DFT results

A surface Al atom (bonded to F and 3 N; 1.7 Å below the adsorbate-free surface's top heavy atom) beside intact adsorbed GaMe3 on F/AlN(0001) at θ = 0.75 F per surface Al (at a coverage of 1.00/nm²) was studied in r2SCAN+rVV10 (remark: the slab has an unscreened polarization field; at best metastable, as a reacted form is lower; a bond of the surface opens), where its Al-F bond distance equals 1.66 Å, its length of the shortest aluminum–nitrogen bond equals 1.89 Å and its maximum bond distance r_max(Al–N) equals 1.91 Å.